Calculated properties

When Sc5Pd2Ga5 [Immm, orthorhombic] is calculated with r²SCAN, the mean linear thermal expansion coefficient at 300 K within the full quasi-harmonic approximation (r2SCAN) is 14.0 ppm/°C and the percentage of the positive CTE contribution offset by negative-Grüneisen modes at 300 K (r2SCAN) is 0.00 %.
When hafnium oxysulfide (HfOS) [P213, cubic] is calculated with r²SCAN, the formation energy from the elements is -2.8 eV/atom.
When BGGS (BaGa2GeS6) [P1, triclinic] is calculated with r²SCAN, the formation energy from the elements is -1.1 eV/atom.
We ran r²SCAN on copper barium tin selenide (BaCu2SnSe4) [Ama2, orthorhombic] and found that its density is 5.43 g/cc, its energy above the lowest-energy combination of other phases is -2 meV/atom and its cohesive energy Ec is 3.77 eV/atom. Experiment gives it a density of 5.501 g/cm³ (orthorhombic, X-ray density).
When SrMg5 [P63/mmc] is calculated with r²SCAN, the magnetic moment per atom is 0.0 Bohr magnetons per atom.
We ran a calculation of effective masses (r2SCAN on HSE06's structure, without spin-orbit coupling) on Ca3Al2O6 [I4/mmm] and found that its energy separation between the CBM and the opposite-spin conduction band edge is 0.00 eV, its vertical energy gap from the conduction band edge to the next band up is 1.20 eV, its smallest energy separation to the next band among states near the valence band maximum is 0.16 eV, its hole effective mass in the lightest direction is 0.72 mₑ, its absolute VBM offset between spin channels is 0.00 eV and its separation ΔE between the top valence band and the next lower band at the hole band edge is 0.19 eV.
We ran r²SCAN on FeO2 [P42/mnm] and found that its magnetic moment per atom is 0.0 Bohr magnetons per atom.
When the (011) surface of Ca7Mg(O2)8 [P1] is calculated with r²SCAN, the specific surface energy is 0.8 J m-2.
We ran r²SCAN on AgZn4 [P21/m, monoclinic] and found that its atomic volume is 15 Å3/atom.
When Mg3Sn2O7 [Cmc21, orthorhombic] is calculated with r²SCAN, the density is 5.30 g/cc, the energy above the lowest-energy combination of other phases is 70 meV/atom and the cohesive energy Ec is 4.99 eV/atom.
We ran r²SCAN on Sc7Ru2Te2(051) [Imm2, orthorhombic] and found that its specific surface energy is 0.9 J m-2.
We ran r²SCAN on BaMg6Ag4 [P-6m2, hexagonal] and found that its bulk elastic modulus is 47 GPa.
When interstitial copper in La2NiO4 [Cmce, orthorhombic] is calculated with r2SCAN+U, the ΔV_rel(Cu_i) is 20.5 Å³ and the total magnetic moment of the cell with one extra Cu atom relative to the pristine cell is 1 μ_B.
We ran r²SCAN on Zr4CuGe(101) [P4/mcc, tetragonal] and found that its specific surface energy is 1.8 J m-2.
When Mg7Zn24SnO32 [P1, triclinic] is calculated with r2SCANh, the theoretical fundamental gap including spin–orbit effects is 1.81 eV, the density is 5.17 g/cc and the energy above the lowest-energy combination of other phases is 51 meV/atom.
We ran r2SCAN+rVV10 on GeBrF [P212121, orthorhombic] and found that its magnetic moment per atom is 0.0 Bohr magnetons per atom.